First-principles data

half-Heusler NdNiBi | hybrid DFT (HSE06) | calculated E_gap: 0.00 eV